Simulation summary

Formula  Space group  Method  Calculated smallest valence-to-conduction band separation at the same k-point [eV]
Ca6TiO8  #225  DFT-HSE06  5.21